DFT results

According to RPBE on r²SCAN geometries, the Sb primary knock-on atom (PKA) in Sb<sub>2</sub>Te<sub>3</sub> (diantimony tritelluride) (tetradymite structure, PKA bonded to 6 Te, 140-atom supercell at 0 K, r2SCAN+rVV10 lattice constants, recoil direction [-0.07 1 -0.93 -0.04], 44° off the nearest bond direction, impact parameter 2.0 Å to the Sb atom 3.8 Å ahead, single trajectory at a PKA energy of 9.95 eV) (remark: not checked against measurements) has a stored defect energy after relaxation of 2.55 eV. According to r²SCAN molecular dynamics, the Al primary knock-on atom (PKA) in hexagonal AlN (aluminium nitride) (P6<sub>3</sub>mc) (wurtzite (B4), 4-fold coordinated by N, 192-atom box at 0 K, initial momentum tilted about 3° from [10-10] and 59° from the bond vector toward a neighbor, with the N atom 3.6 Å ahead lying 0.5 Å off the recoil axis) (remark: not checked against measurements) has a stored energy E<sub>stored</sub> of the relaxed displacement damage from a primary knock-on atom of 97.2 eV of 11.48 eV and a stored energy E<sub>stored</sub> of the relaxed displacement damage from a primary knock-on atom of 106 eV of 11.48 eV. According to RPBE on r²SCAN geometries, the O primary knock-on atom (PKA) in InGaZnO<sub>4</sub> (indium gallium zinc oxide) (Ga/Zn-ordered layered cell with b shortest and c longest, coordinated by 2 Ga and 2 Zn, 182-atom cell, 0 K, kick direction [0.39 -1 -0.17], 62° off the closest bond direction, missing the O atom 4.2 Å downrange by 0.5 Å, one MD trajectory at 14.3 eV recoil energy) (remark: not checked against measurements) has a stored defect energy after relaxation of 5.72 eV. According to r²SCAN molecular dynamics, the F primary knock-on atom (PKA) in AlF<sub>3</sub> (aluminium trifluoride) (α-AlF<sub>3</sub>, 2 Al neighbours, 176-atom supercell at 0 K, PKA direction [0.86 0.14 -1 0.32], 29° from the closest bond direction, impact parameter 0.9 Å with the Al atom 1.6 Å ahead) (remark: not checked against measurements) has a stored energy E<sub>stored</sub> of the relaxed displacement damage from a primary knock-on atom of 29.7 eV of 5.49 eV. According to r2SCAN, the As primary knock-on atom (PKA) in cubic AlAs (aluminium arsenide) (F-43m) (one 46.9 eV recoil event along [-0.08 -1 -0.75] in a 144-atom cell at 0 K, 4-fold coordinated by Al, launched 33° from the vector to a bonded neighbour, initial line of flight passing 0.6 Å from the As atom 4.0 Å ahead) (remark: not checked against measurements) has a stored defect energy after relaxation of 12.76 eV. According to PBEsol on r²SCAN geometries, a recoiling W atom in WSe2 (2H polytype, bonded to 6 Se, 150-atom cell at 0 K, at r2SCAN+rVV10's lattice, kicked along [-1 0.5 0.5 0.29], 24° from pointing at a bonded neighbour, on a line that passes 1.0 Å from the Se atom 2.3 Å ahead, one trajectory after a recoil of 35.7 eV) (remark: not checked against measurements) has a stored defect energy after relaxation of 13.71 eV. At the RPBE on r²SCAN geometries level, the Hf primary knock-on atom (PKA) in HfO<sub>2</sub> (hafnium(IV) oxide) (monoclinic P2_1/c baddeleyite structure with a < b < c and β = 99°, CN = 7 (O), 192-atom cell, 0 K, knock-on direction [-0.6 -0.44 1], 25° off aiming at a bonded neighbour, line of flight 0.9 Å from the O atom 2.0 Å in front, one MD trajectory after a 17.2 eV recoil) (remark: not checked against measurements) shows a stored defect energy after relaxation of 2.86 eV. At the r2SCAN level, the S primary knock-on atom (PKA) in MoS<sub>2</sub> (moly disulfide) (2H phase, CN = 3 (Mo), 150-atom supercell, T = 0 K, r2SCAN+rVV10 lattice parameters, v₀ ∥ [-1 0.24 0.76 0.03], 38° from a bond axis, miss distance 0.9 Å to the S atom 3.0 Å ahead, single MD trajectory, 18.8 eV PKA) (remark: not checked against measurements) shows a stored defect energy after relaxation of 6.01 eV. According to HSE06 on r²SCAN geometries, the Si primary knock-on atom (PKA) in Si<sub>2</sub>N<sub>2</sub>O (disilicon dinitride oxide) (sinoite structure, axes c < b < a, bonded to 3 N and 1 O, 200-atom cell at 0 K, recoil about 3° off the reverse of one of its bond directions (away from that neighbour), 68° from pointing at a bonded neighbour, 81° from c, passing 1.6 Å from the N atom 0.7 Å ahead, single trajectory at 42.8 eV) (remark: not checked against measurements) has a stored defect energy after relaxation of 21.08 eV. According to r²SCAN molecular dynamics, the N primary knock-on atom (PKA) in BN (boron nitride) (hexagonal BN structure, bonded to 3 B, 192-atom cell at 0 K, at r2SCAN+rVV10's lattice, kicked about 3° off [11-20], 33° from pointing at a bonded neighbour, on a line that passes 0.1 Å from the N atom 2.5 Å ahead) (remark: not checked against measurements) has a stored energy E<sub>stored</sub> of the relaxed displacement damage from a primary knock-on atom of 32.6 eV of 10.15 eV and a stored energy E<sub>stored</sub> of the relaxed displacement damage from a primary knock-on atom of 35.7 eV of 10.13 eV. According to RPBE on r²SCAN geometries, the Ga primary knock-on atom (PKA) in cubic GaP (gallium monophosphide) (F-43m) (PKA bonded to 4 P, 144-atom supercell, T = 0 K, recoil about 3° off [100] and 53° from the direction to a bonded neighbor, impact parameter 1.8 Å with the P atom 4.2 Å ahead, single trajectory at a PKA energy of 18.8 eV) (remark: not checked against measurements) has a stored defect energy after relaxation of 6.16 eV. According to RPBE on r²SCAN geometries, the W primary knock-on atom (PKA) in WS<sub>2</sub> (tungsten(IV) sulfide) (2H polytype, 6-fold S-coordinated, 150-atom supercell at 0 K, r2SCAN+rVV10 lattice constants, recoil along [-0.32 1 -0.68 -0.47], 16° from the nearest bond direction, impact parameter 0.7 Å to the S atom 2.3 Å ahead, single trajectory at a 18.8 eV recoil) (remark: not checked against measurements) has a stored defect energy after relaxation of 9.41 eV. According to r2SCAN, the C primary knock-on atom (PKA) in hexagonal SiC (carborundum) (P6<sub>3</sub>mc) (4H structure, 0 K, supercell of 192 atoms, struck atom 4-fold coordinated by Si on one of the symmetry-distinct sites, initial kinetic energy 32.6 eV, directed ≈3° from [10-10] and 59° from the line to a bonded atom, aimed 0.7 Å wide of the Si atom 3.5 Å down the path, one simulation) (remark: not checked against measurements; run without spin, though a magnetic state lies lower) has a stored defect energy after relaxation of 11.71 eV.